Calculated properties

| Crystal | Space group | System | Functional | Remark | Result |
|---|---|---|---|---|---|
| clean molybdenum (110) surface | - | reaction MoCp2H2 → MoH(C5H5)2* + H* (MoCp2H2 = bis(cyclopentadienyl)dihydridomolybdenum), 10 Pa gas pressure, 1.12 nm² cell | transition-state theory on r2SCAN+rVV10 | this method missed its lab check on sticking probabilities; a lower path may exist; the saddle may be that of another motion | log10 of the reaction probability per surface collision at 250 °C 0.0 |
| the reaction Al(EtCp)I2* → Al(EtCp)I* + I* on Al/Co-terminated CoAl(110) | - | - | harmonic transition-state theory on RPBE//rev-vdW-DF2 | a bond is so stretched that an adsorbate may be little more than its pieces; the barrier may be far too high, as the path may not begin at the reactant's lowest pose | decadic logarithm of the forward rate coefficient in s⁻¹ at 200 °C 3.1; decadic logarithm of the forward rate coefficient in s⁻¹ at 300 °C 4.7; decadic logarithm of the forward rate coefficient in s⁻¹ at 400 °C 5.8 |
| β-Si₃N₄ | - | Si-O pair (Si_N–Oᵢ), q = -3, 3-fold coordinated N site, host N–Si bond lengths 1.73–1.74 Å | DFT-r2SCAN | such values missed their lab check | N 1s XPS binding energy shift from the pristine host (initial-state approximation, one atom 3.2 Å away from the defect center) -2.02 eV; N 1s XPS binding energy shift from the pristine host (initial-state approximation, one atom 3.4 Å away from the defect center) -1.48 eV; N 1s XPS binding energy shift from the pristine host (initial-state approximation, one atom 3.6 Å away from the defect center) -1.78 eV |
| wurtzite GaN | P63mc | Sb on Ga's site, charge +2, no free-carrier scattering, 1e20 defects/cm³ | PBEsol (partly with r2SCAN force constants) + T-matrix and Boltzmann transport | the same calculation in r2SCAN missed its lab check on dopants that give free carriers; the defect's scattering is probably a little low | mean phonon-defect scattering rate at 1 THz (force-constant perturbation only) 0.011 ns⁻¹; mean phonon-defect scattering rate at 1.5 THz (force-constant perturbation only) 0.065 ns⁻¹; mean phonon-defect scattering rate at 2 THz (force-constant perturbation only) 0.24 ns⁻¹; mean phonon-defect scattering rate at 3 THz (force-constant perturbation only) 1.6 ns⁻¹; mean phonon-defect scattering rate at 4 THz (force-constant perturbation only) 13 ns⁻¹; mean phonon-defect scattering rate at 6 THz (force-constant perturbation only) 25 ns⁻¹ |
| hydrogenated amorphous silicon carbonitride (SiCN:H) with 21% H (modelled as Si46N32C26H28) | - | one H2O molecule, at one cell's bottleneck, in a ring of 11 Si, 5 C and 6 N atoms, centred 1.71 Å from the nearest atom of the undisturbed glass, closest contact H to H 1.60 Å | r2SCAN on r2SCAN+rVV10 geometries | not checked against measurements; the glass is a bond-switching model; for the intact gas, which may also react with the glass | ETS − E_gas for permeation (TS: highest point of the easiest path through the glass, gas: free-gas reference state) 0.16 eV; overall diffusion barrier along the optimal minimum-energy path (MEP) through the glass, referenced to the lowest-energy site 1.20 eV |
| C diffusion away from the bulk at the Si-terminated IrSi(011) surface | - | axes b < a < c, 1.3 C atoms/nm², from its most stable site 2.15 to 4.3 Å deep to that up to 2.15 Å deep | RPBE on rescaled rev-vdW-DF2 geometries | not checked against measurements; a whole plane shifted sideways, so it may depend on the slab's size | ZPE-uncorrected overall barrier 1.46 eV |
| gas-phase DEA reaction SiFBrI + e⁻ → SiBrI⁻ + F | - | - | B2GP-PLYP-D3(BJ)//ωB97X-D3(BJ) | not checked against measurements | thermodynamic threshold energy at 0 K 3.08 eV |
| (001)-oriented GaAs with a clean c(4×4)α surface | - | reaction Ga(CH3)3(g) → Ga(CH3)2* + CH3* (dissociative adsorption; Ga(CH3)2 goes to the As atom and CH3 to the Ga atom) at the two atoms of one dimer (bare Ga and bare As), mid-block dimer, 1.28 nm² periodic cell | RPBE//r2SCAN+rVV10 | not checked against measurements | precursor-state adsorption energy before reaction (negative = bound) 0.16 eV; E(product) − E(separated reactants) -0.35 eV |